Compound	Case	Theory	Cell parameter a [angstrom]	Unit-cell edge length b [angstrom]	Average nearest-neighbor distance [angstrom]	Separation of the outermost nuclei along the surface normal [angstrom]
Co1 Cu3 Ni1	thin film exposing the (11-20) face, ~7 Å thick	GGA-PBEsol	4.288	10.37	2.387	6.158